HfGeO4 (P-4m2) (on the lattice of HfSnO4) was studied in vdW-DF-C09, where its harmonic average of the effective mass of holes over crystal directions equals 1.642 m₀.
rock-salt LiCl (Fm-3m, No. 225) (biaxially strained by +2% in the (001) plane) was studied in LDA (remark: doubtful), where its harmonic average of the effective mass of holes over crystal directions equals 1.099 m₀.
Within GFN1-xTB (tight binding), GeSi5N8 (Pm) (+2.4% biaxial strain in the (010) plane) is found to have a harmonic average of the effective mass of holes over crystal directions of 1.965 m₀, a ΔE vs. the undeformed cell of 15.48 meV atom⁻¹ and an average in-plane stress (tensile positive) of 8.679 GPa.
Sr2Hf2O5Te (I422, No. 97) was studied in PBEsol, where its harmonic average of the effective mass of holes over crystal directions equals 0.346 m₀.
Within MS2, LaZrNO2 (Pmma, No. 51) (remark: doubtful) is found to have a harmonic average of the effective mass of holes over crystal directions of 0.642 m₀.
ScIn2GaO6 (R3, No. 146) was studied in PBE (remark: doubtful), where its harmonic average of the effective mass of holes over crystal directions equals 1.740 m₀.
Ba4PdO6 (R-3c) was studied in r2SCAN, where its harmonic average of the effective mass of holes over crystal directions equals 1.380 m₀.
Within r2SCAN, Na2O (Pnma, No. 62) (under uniaxial strain of +3% in the [100] direction, other dimensions fixed) (remark: doubtful) is found to have a harmonic average of the effective mass of holes over crystal directions of 1.962 m₀.